DFT results

Formula; Space group; Case; Theory; Remark; Result
tetragonal CaGe₃(101); I4/mmm; 12.6 Å thick film; r²SCAN; -; N(E) within ~0.2 eV of EF 0.390 states/eV per atom
MnPtCuAl; -; film with its surfaces parallel to the (110) planes, roughly 11 Å in thickness, outermost Al sites occupied by Ga; r²SCAN; -; "N(E) within ~0.2 eV of EF 0.399 states/eV per atom; spin polarization near EF -17.73 %; maximum local spin moment 4.273 μ_B"
Ca2Pt2Ge; Fdd2; (100) surface, 9.7 Å film; optB88-vdW; -; N(E) within ~0.2 eV of EF 0.565 states/eV per atom
WCr₃; -; film with its surfaces parallel to the (110) planes, roughly 8 Å in thickness, outermost Cr sites occupied by Mo; HSE; -; N(E) within ~0.2 eV of EF 0.623 states/eV per atom
tetragonal Ta₈Ni(110); I4/mmm; 20.2 Å thick film; optB88-vdW; -; N(E) within ~0.2 eV of EF 1.006 states/eV per atom
hexagonal Sc₆MnAs₂; P6̄2m; -; HISS; -; N(E) within ~0.2 eV of EF 0.411 states/eV per atom
tetragonal Hf₃Fe₂In; P4/mmm; -; vdW-DF-cx; -; N(E) within ~0.2 eV of EF 0.703 states/eV per atom
monoclinic In₂AsSb; C2/m; -; HSE; -; N(E) within ~0.2 eV of EF 0.464 states/eV per atom
TiPd2Au4; C2/m; (100) surface, 9.0 Å film; HSE; -; N(E) within ~0.2 eV of EF 0.372 states/eV per atom
Y2PTe; P63/mmc; (11-20) surface, 6.1 Å film; r2SCAN+SOC; -; N(E) within ~0.2 eV of EF 0.573 states/eV per atom
monoclinic ZrTaW₂C₄(010); P2₁/m; 4.7 Å thick film; HSE; -; N(E) within ~0.2 eV of EF 0.300 states/eV per atom
hexagonal Sc₈Te; P6̄2m; -; LDA; -; N(E) within ~0.2 eV of EF 1.229 states/eV per atom
Y2ZrAs3; I4/mmm; (110) surface, 11.2 Å film; GGA-PBEsol; -; N(E) within ~0.2 eV of EF 0.277 states/eV per atom
tetragonal ZrNi₄P₂(001); P4₂/mnm; 5.3 Å thick film; HSE; -; N(E) within ~0.2 eV of EF 0.498 states/eV per atom
tetragonal Ti₃Bi(100); I4/mcm; 10.7 Å thick film; GGA-PBEsol; -; N(E) within ~0.2 eV of EF 1.264 states/eV per atom
tetragonal BaMg₂AuAg(100); I4mm; 8.9 Å thick film; GGA-PBEsol; -; N(E) within ~0.2 eV of EF 0.585 states/eV per atom
HfZrAsP; R3m; (11-20) surface, 7.3 Å film; LDA; -; N(E) within ~0.2 eV of EF 0.454 states/eV per atom
Mg3IrCu2; P-3m1; (10-10) surface, 7.6 Å film; LDA; doubtful; N(E) within ~0.2 eV of EF 0.347 states/eV per atom
Nb4W5; I4/mmm; (100) surface, 14.4 Å film; LDA; -; N(E) within ~0.2 eV of EF 0.839 states/eV per atom
MnCo3; P-6m2; (11-20) surface, 3.7 Å film; GGA-PBEsol; -; "N(E) within ~0.2 eV of EF 1.125 states/eV per atom; spin polarization near EF -44.70 %"
TaAl; I41/amd; -; GGA-PBEsol; -; "N(E) within ~0.2 eV of EF 0.580 states/eV per atom; mean Fermi speed 4.870 10⁵ m/s"
TaW2SnS8; Cm; sheet, 2 layers; optB86b-vdW; -; N(E) within ~0.2 eV of EF 0.335 states/eV per atom
2H-TaS2; P63/mmc; sheet, 3 layers; r2SCAN+D3(BJ); doubtful: the average over energy may be far from the value at the Fermi level itself, and can even change the other way; N(E) within ~0.2 eV of EF 0.758 states/eV per atom
rhombohedral MgLa₂VO₆; R3̄; -; GGA-PBEsol; -; "N(E) within ~0.2 eV of EF 0.457 states/eV per atom; spin polarization near EF 100 %; maximum local spin moment 0.789 μ_B"